DFT results

* monoclinic zirconium oxide [P21/c, No. 14], Si–vacancy defect pair (Si_Zr–V_O), charge -1, spin 1/2, on the O site with 3 Zr at a mean 2.09 Å, about C1 symmetry, nucleus: Zr with 6 O at 2.03 to 2.31 Å and 1 Si at 2.77 Å, 2.77 Å from the atom with the most spin: r2SCAN on HSE06 geometries (remark: the isotropic part is numerically unsure by about 3 MHz; the isotropic part lacks core polarization; in a test radical the isotropic part was over 25% off the all-electron value) isotropic component of the ⁹¹Zr hyperfine tensor -15.8 MHz
* wurtzite AlN [P63mc], Si on Al's site next to a vacancy of N, charge -1, spin 1/2, about Cs symmetry, nucleus: Al with 3 N at 1.93 to 1.95 Å, 2.71 Å from the atom with the most spin, mean of 2 alike: HSE06 (remark: the sign means little, as η is near 1) aluminum-27 nuclear quadrupole coupling eQV_zz/h 6.00 MHz, η_EFG 0.96
* hydroxylated bixbyite In2O3(111) with 3.4 bridging OH per nm², etch step *In + *OH + HCl(g) + H2O(g) → *In-Cl + H2O(g) + H2O(g) (HCl turning OH into H2O, with H2O as the proton's relay), A_cell = 1.78 nm²: HSE06-D3(BJ)//r2SCAN+rVV10 (remark: not checked against measurements) coadsorption energy E_coads of both reactant molecules (negative = bound) -1.09 eV, reaction energy from separated reactants to separated products -1.16 eV, final-state energy relative to the separated reactants (products still adsorbed) -2.65 eV
* bare monoclinic HfO2(001), surface Hf atom (bonded to 5 O, and to 3 F of the adsorbate; 1.1 Å below the adsorbate-free surface's top heavy atom) beside intact adsorbed WF6, coverage 0.95 per nm²: HSE06 ΔSCF on r2SCAN+rVV10 geometries (remark: its lab check passed, but had no case like this; the surface is metastable, as it has a lower form; at best metastable, as a reacted form is lower; a bond of the surface opens; less sure for a transition metal in a compound) Hf 4f7/2 BE shift from the substrate signal 0.62 eV
* amorphous In-Zn-O with In:Zn = 1:3, O atom (bonded to 2 In and 1 Zn; to 3 In and 1 Zn without the defect; 2.62 Å from the defect) at an O vacancy holding one H (charge -1; as H on metal; the missing O was bonded to 3 In and 1 Zn; nearest metals Zn at 1.8 Å, In at 1.9 Å, Zn at 2.0 Å, In at 2.8 Å and In at 3.7 Å): r²SCAN (remark: such values missed their lab check; a learned potential made the glass; it may ionize in a larger cell; metals trap two of the electrons, and in HSE06 such forms are almost never as stable as charge +1; includes a lasting rearrangement of the glass) oxygen-17 quadrupolar coupling C_Q 3.80 MHz, quadrupolar asymmetry 0.70
* stibnite antimony(III) sulfide [Pnma, No. 62], B interstitial (B_i), under the most favourable growth conditions for the dopant, Δμ_B = -0.45 eV relative to the elemental phase: r2SCAN+rVV10 with HSE06 band edges (remark: a lower state may be missing; not checked against measurements) formation energy E_f of the defect with charge +3 for a Fermi level at the top of the valence band -1.84 eV, formation energy E_f of the defect with charge +2 for a Fermi level at the top of the valence band -0.70 eV, formation energy E_f of the defect with charge +1 for a Fermi level at the top of the valence band -0.14 eV, formation energy E_f of the defect with charge -1 for a Fermi level at the top of the valence band 2.77 eV, defect formation energy at mid-gap 0.77 eV
* interstitial Si near the interface of SiO2 on Si3N4, 6.6 Å into the amorphous Si3N4 from interface 2, bonded to 4 N at charge +4, bonded to 1 H + 2 N + 1 Si at charge -2: r²SCAN (remark: one site in one model; includes a wider rearrangement of the stack; the defect moves or rebonds away from this site; not converged with the cell's size; its depth differs with its charge; the same calculation in HSE06 missed its lab check) (0/-2) charge transition level above the VBM of amorphous Si3N4 2.54 eV
* amorphous In-Ga-Zn oxide (In:Ga:Zn = 10:1:1), In atom (neighbours O at 2.08, 2.15, 2.22, 2.24 and 2.62 Å; nearest metal In at 3.13 Å; 3.65 Å from the defect) with the most spin in its sphere at an O vacancy (charge +1; the missing O was bonded to 3 In; nearest metals In at 2.2 Å, In at 2.3 Å, In at 2.8 Å, Zn at 3.6 Å and In at 3.7 Å): r²SCAN (remark: not checked against measurements; a learned potential made the glass; it may ionize in a larger cell; this method's Ga and In couplings were 30 to 70% too small in two measured radicals; the isotropic part lacks core polarization; this form is never the stable one in HSE06) isotropic part of the ¹¹⁵In hyperfine tensor 2826 MHz, smallest-magnitude principal value of the ¹¹⁵In hyperfine tensor 2769 MHz, ¹¹⁵In hyperfine coupling tensor principal component (intermediate in magnitude) 2773 MHz, ¹¹⁵In HFCC (largest-magnitude principal component) 2934 MHz